Simulation summary

According to r2SCAN meta-GGA, Mg2GeO4 (space group C2/m) has a total magnetic moment per atom of 0.0 μB per atom.
According to r2SCAN meta-GGA, SrNi₅P₂ (space group Immm) has a B_0 of 123 GPa.
At the r2SCAN+rVV10 level, KCuS (space group Pnma) shows a calculated E_gap of 1.9 eV.
At the r2SCAN+U level, MgFeCrO4 (space group P4122) shows a total magnetic moment per atom of 0.3 μB per atom.
At the r2SCAN meta-GGA level, the (110) surface of YMg2In3 (space group Cmmm) shows a surface energy γ of 0.8 J/m^2.
At the r2SCAN+rVV10 level, ordered Sn₀.₂Ge₀.₈Te₀.₈Se₀.₂ (space group R3m) shows a lattice thermal conductivity along the most conductive direction at room temperature (BTE, r2SCAN) of 2.95 W/mK.
According to TASK, TaSbO5 (space group C2/c) has a calculated E_gap of 3.8 eV.
According to r2SCAN meta-GGA, InAl3As4 (space group P-43m) has an E_f of -0.6 eV/atom.